We ran GGA-PBE on SnZrTh (space group I4/mmm, no. 139) and found that its theoretical density is 8.88 g cm⁻³, its decomposition energy ΔEd (compound minus competing phases) is 16 meV/atom, its atomization energy per atom is 5.68 eV atom⁻¹ and its D(EF) is 1.23 per eV per atom.